Computed values

* InGa5Al2N8 (space group P-4m2), P substituting for N (next to 1 Al and 3 Ga), 1 in 16: HSE06 theoretical widest gap near the Fermi level 2.359 eV, theoretical gap between filled and empty levels 2.359 eV
* NbTi(110) slab (space group I4/mmm, No. 139), thickness t = 14.7 Å: PBEsol theoretical band gap 0.00 eV
* SnAuCu(110) slab (space group F4̄3m, No. 216), thickness t = 4.3 Å: TM work function 4.32 eV
* Au₇K₄Ge₂ (space group R3̄m, No. 166), Al-for-Ge substitution, 1/4 substitution: N12 density of states within about 0.4 eV of the Fermi level 0.250 states/eV per atom
* AlGa₂Pt₄Sr (space group R3̄m, No. 166), Ca-for-Sr substitution, 1/4 substitution: HSE12s density of states within about 0.4 eV of the Fermi level 0.308 states/eV per atom
* WTaS₄ (space group P6̄m2, No. 187), neutral S-site vacancy (next to 3 Ta), 24-atom supercell: LAK density of states within about 0.4 eV of the Fermi level 0.197 states/eV per atom
* Ga₃FeMg₂(101̄0) slab (space group P6₃/mmc, No. 194), thickness t = 9.0 Å: LDA density of states within about 0.2 eV of the Fermi level 0.508 states/eV per atom, spin polarisation near the Fermi level -20.59 %, largest spin moment on one atom 1.301 μB
* Zn₃Pt₃PdMn (space group Pmmm, No. 47): LDA net moment 0.55 μB per atom